Calculated properties

crystal & symmetry & theory & remark & result & experiment \\
\hline
ThRuC6 & P6/mmm & r2SCAN+rVV10 & the magnetic order is undecided & net magnetization 0.07 μB/atom & - \\
caesium hydride & I4/mcm & DFT-HSE06 & - & calculated smallest direct gap 3.55 eV & CsH (Fm-3m): band gap = 4.4 eV (at zero pressure) \\
Bi2MgSe2S2 & R-3m & HSE06+D3 & - & calculated bandgap 1.18 eV & - \\
Bi2Ge5S8 & Cm & r2SCAN+rVV10 & - & E_f -0.27 eV/atom & - \\
Sr3Fe3O8 & Cm & r2SCAN+U+rVV10 & - & volumetric mass density 5.30 g/cm³; energy relative to competing phases 25 meV/atom & - \\
Sr3Ge2As4 & C2/c & DFT-HSE06 & - & calculated smallest direct gap 1.47 eV & - \\
NaLu2HF6 & Cm & DFT-r2SCAN & - & net magnetization 0.00 μB/atom & - \\
Zn2Si2AsP3 & C2 & r2SCANh & - & calculated smallest direct gap 1.96 eV; volumetric mass density 3.78 g/cm³; energy relative to competing phases 4 meV/atom & - \\